compound & theory & remark & diffusion barrier of the Ni_AgV_Ag pair along [001] [eV] & diffusion barrier of the Ni_AgV_Ag pair along [1$\bar{2}$0] [eV] \\
\hline
Ni diffusion within the Σ5 symmetric tilt grain boundary with (210) boundary plane and [001] tilt axis in fcc Ag & DFT (r2SCAN) & this method missed its lab check & 0.84 & 0.93 \\